r²SCAN predicts that a Ge vacancy near the pseudomorphic Si₀.₇₅Ge₀.₂₅/Si(001) interface (0.7 Å into the Si0.75Ge0.25 from interface 1, at a site bonded to 4 Si) (remark: one site in one model; one charge is only metastable; the defect moves or rebonds away from this site; a nearby site is lower; a lower state of another sort isn't counted; the same calculation in HSE06 missed its lab check) has a transition level above valence band of Si0.75Ge0.25 (0/-1) of -0.05 eV.
r2SCAN+rVV10 predicts that the reaction O-H* + SiMe3(NHSiMe3) → O-SiMe2(NHSiMe3)* + CH4 (first ligand exchange) on amorphous SiO2 with 4.1 OH per nm² (1.45 nm² cell) (remark: one patch of a glass that a learned potential made) has a zero-point correction to the activation barrier (from the adsorbed state) of -0.12 eV, a zero-point correction to the transition-state energy (relative to the separated reactants) of -0.08 eV, a zero-point correction to the adsorption energy before reaction of 0.04 eV and a zero-point correction to the reaction energy (from the separated reactants to the separated products) of -0.03 eV.
LC-ωPBE-D3(BJ)/SMD//B3LYP-D4 predicts that the aqueous oxidation of the Si-Si bond of SiH2-Si on an edge of a ten-atom cage cut from silicon and capped with H, as on a (100) face (a cluster model of silicon) by peracetic acid (3 further explicit waters, etchant at 1 mol/L, one-step oxidation) (remark: this method missed its lab check) has a Gibbs energy barrier at 25 °C (largest rise from the reactants or any minimum reached first) of 142.0 kJ/mol and a log10 of the Eyring rate per bond in s⁻¹ (25 °C, 1 mol/L of etchant) of -12.1.
PBEsol on r2SCAN+rVV10 geometries gives a shorted capacitor of wurtzite Al0.67Sc0.33N (0001) on Pt(111) and under Al(111) (8 cation planes thick, ordered alloy with zigzag chains of the rarer cation, fcc Pt and fcc Al strained to fit the film, abrupt single-domain model, polarized away from the top interface) (remark: the same calculation in HSE06 missed its lab check; an electrode reconstructed) an electron barrier (interface that the polarization points away from) of 0.83 eV, an electron barrier (interface that the polarization points toward) of 1.93 eV, a hole barrier (interface that the polarization points away from) of 2.14 eV and a hole barrier (interface that the polarization points toward) of 1.05 eV.
PBEsol gives antipolar orthorhombic (Pbca) Hf0.5Zr0.5O2 with Sc on 6.25% of the cation sites and compensating vacancies on 1.56% of the O sites (clamped to the polar phase's (001) plane at -2% biaxial strain, in its own lowest orientation, one quasi-random Hf15Zr15Sc2O63 cell) (remark: not checked against measurements) an energy relative to the polar Pca21 film of -41.4 meV per formula unit.
LAK on r2SCAN geometries predicts that an O atom (bonded to 2 In and 1 Ga; to 3 In and 1 Ga without the defect; 2.19 Å from the defect) at an O vacancy holding one H (charge +1; as H on metal; the missing O was bonded to 1 In and 2 Ga; nearest metals Ga at 2.0 Å, In at 2.0 Å, Ga at 2.4 Å, Ga at 3.5 Å and Zn at 3.5 Å) in amorphous In-Ga-Zn-O (In:Ga:Zn = 2:3:1) (remark: such values missed their lab check; a learned potential made the glass; the sign means little, as η is near 1) has a quadrupole coupling C_Q of ¹⁷O of -4.04 MHz.
ωB97M-V without VV10//ωB97X-D3(BJ) gives gaseous SnMe3Et (name: ethyltrimethyltin) a dipole moment of 0.14 D.
HSE06 predicts that a substitutional palladium atom in diamond cubic silicon (Fd-3m, no. 227) (in its lowest form at each charge) has a change in formation energy at a hydrostatic volume change of -1.5% (charge +1, Fermi level at the valence band top) of -11 meV, a change in formation energy at a hydrostatic volume change of +1.5% (charge +1, Fermi level at the valence band top) of 9 meV, a change in formation energy at -2% biaxial strain in the (001) plane in the most favourable orientation (charge +1, Fermi level at the valence band top) of -107 meV, a change in formation energy at +2% biaxial strain in the (001) plane in the most favourable orientation (charge +1, Fermi level at the valence band top) of 79 meV, a change in formation energy at -1% strain under uniaxial stress along [110] in the most favourable orientation (charge +1, Fermi level at the valence band top) of 35 meV and a change in formation energy at +1% strain under uniaxial stress along [110] in the most favourable orientation (charge +1, Fermi level at the valence band top) of -28 meV.